First-principles data

r²SCAN+rVV10 with HSE06 band edges run on trigonal zirconium disulfide (0001) on a hexagonal molybdenum disulfide (0001) substrate finished: valence offset (film less substrate) = -1.04 eV, conduction offset (film less substrate) = -0.81 eV
r²SCAN+rVV10 run on orthorhombic Nb3B4(001) on top of bcc cesium(110) finished: work of separation = 0.72 J/m², shortest distance across = 3.52 Å, contact potential = 2.04 eV
r²SCAN+rVV10 with HSE06 band edges run on film of hexagonal niobium gallium carbide (0001) on trigonal hafnium disulfide (0001) (remark: this method failed a lab check: a barrier's change between two metals on one substrate) finished: electron barrier = 0.26 eV, hole barrier = 1.58 eV
r2SCAN run on Au(001)/GaAs(001) contact with an interfacial H interstitial, 0.78·10¹⁴ at./cm² (remark: an idealized interface; this method failed its lab check on Si and Ge) finished: segregation energy (from the interior of GaAs) = -1.30 eV, segregation energy (from the interior of Au) = -0.50 eV, shift of the electron barrier (doped less clean) = -0.04 eV
HSE06 + SOC run on gallium arsenide/In0.125Al0.625Ga0.25As0.375P0.625 interface, strained to AlAs0.6875P0.3125 (001) finished: electron barrier from the first layer into the second = 0.008 eV, hole barrier from the first layer into the second = 0.661 eV, computed first layer's gap = 1.357 eV, computed second layer's gap = 2.026 eV
r²SCAN+rVV10 with HSE06 band edges run on film of monoclinic Ta2Te3(20-1) on tetragonal magnesium hydride (101) (remark: this method failed a lab check: a barrier's change between two metals on one substrate) finished: electron barrier = 3.04 eV, hole barrier = 1.84 eV
r2SCAN run on film of Y2Au on gallium arsenide (110) finished: interface energy = -1.25 J/m²
r²SCAN with HSE06 band edges run on Hf5Si3 on Si(110), with segregated Ti (remark: this method failed its lab check) finished: electron barrier = 0.43 eV, hole barrier = 0.68 eV